When the (101) surface of Co5GeSi4 [P4/m] (9.7 Å film) is calculated with BEEF-vdW, the work function is 4.9 eV.
We ran r2SCAN on the CuGa4Ni2Y(11-20) surface [No. 166] (t_film = 6.1 Å) and found that its work function is 4.4 eV.
When the AuCu4(110) surface [No. 139] (t_film = 5.8 Å) is calculated with HSE06, the work function is 4.7 eV.
We ran PBEsol on the (010) surface of CoCu5Al4 [C2/m] (5.9 Å film) and found that its work function is 4.7 eV.
We ran rVV10 on an ultrathin sheet of MnS6V2 [No. 12] (2-layer stack) (remark: doubtful) and found that its work function is 5.7 eV.
We ran r2SCAN on the NiPdSn2(10-10) surface [No. 164] (t_film = 6.9 Å) and found that its work function is 4.3 eV.
When the CuMnPt3(001) surface [No. 63] (t_film = 3.9 Å) is calculated with HSE12s (remark: not the ground state), the work function is 5.0 eV.
When a (001)-cut slab of Co5Ni2 (slab thickness ca. 11 Å, Miller indices {210} in the underlying cubic lattice, Ru substitution at the outermost Co positions) is calculated with AM05, the work function is 4.0 eV.
When the MoNiPdPt(110) surface [No. 99] (t_film = 5.7 Å) is calculated with HISS+SOC, the work function is 4.8 eV.
We ran HSE06 on the ordered Hf0.5Ti1.5CN(110) surface [No. 99] (t_film = 10.9 Å) and found that its work function is 3.1 eV.
We ran TM on the GeNiV(001) surface [No. 11] (t_film = 20.1 Å) and found that its work function is 4.3 eV.
We ran PBEsol on the La2RuZn4(100) surface [No. 129] (t_film = 7.1 Å) and found that its work function is 3.8 eV.
When the Ag2AuPt(010) surface [No. 12] (t_film = 7.1 Å) is calculated with r2SCAN, the work function is 4.5 eV.
We ran r2SCAN on the ordered Hf0.5Ti1.5Cu(110) surface [No. 99] (t_film = 4.2 Å) and found that its work function is 4.0 eV.
We ran rMS-RPBEl on the K2O4OsRb(100) surface [No. 119] (t_film = 15.8 Å) and found that its work function is 3.0 eV.
When the ordered PdIn0.75Al0.25(110) surface [No. 123] (t_film = 6.6 Å) is calculated with HSE06, the work function is 4.6 eV.
When the Co4NbTi5(110) surface [No. 123] (t_film = 6.3 Å) is calculated with BEEF-vdW, the work function is 4.2 eV.
When the Ca3La2(11-20) surface [No. 166] (t_film = 5.6 Å) is calculated with r2SCAN, the work function is 2.8 eV.
We ran PBEsol on the (110) surface of TiMo2Al [F-43m] (8.8 Å film) and found that its work function is 4.5 eV.
We ran LDA on the AlCo2Zr2(010) surface [No. 71] (t_film = 15.6 Å) and found that its work function is 4.5 eV.
When the (110) surface of Ta4Ru [I4/m] (15.3 Å film) is calculated with HSE06, the work function is 4.0 eV.
We ran r2SCAN on neutral antisite Ta on the Zr sublattice (TaZr) (site 1 of 2) in a sheet of Se8SnTaZr2 (36 atoms/cell) and found that its work function is 5.4 eV.
We ran PBEsol on the CoSn4(001) surface [No. 142] (t_film = 17.3 Å) and found that its work function is 4.2 eV.
We ran LDA on the (11-20) surface of Ru3Co2Ni [P3m1] (3.9 Å film) and found that its work function is 4.4 eV.
We ran r2SCAN on the IrLi2Na2O4(001) surface [No. 12] (t_film = 6.0 Å) and found that its work function is 2.6 eV.
When the IrMgP(010) surface [No. 14] (t_film = 10.3 Å) is calculated with PBEsol, the work function is 4.4 eV.
When the (10-10) surface of ScZr8 [P6/mmm] (14.9 Å film) is calculated with r2SCAN, the work function is 4.2 eV.
We ran PBEsol on a (100)-cut slab of GeRh2 (around 11 angstroms thick, outermost rhodium swapped out for cobalt) and found that its work function is 4.5 eV.
When the MoPd3(11-20) surface [No. 166] (t_film = 11.0 Å) is calculated with HISS, the work function is 4.5 eV.
We ran HSE12 on the AsBiSr(001) surface [No. 63] (t_film = 6.5 Å) and found that its work function is 3.8 eV.
When the MnNb2Ta2(110) surface [No. 139] (t_film = 8.9 Å) is calculated with HSE06, the work function is 4.6 eV.
When the AgAuCu2Sn2(010) surface [No. 63] (t_film = 18.9 Å) is calculated with r2SCAN, the work function is 4.6 eV.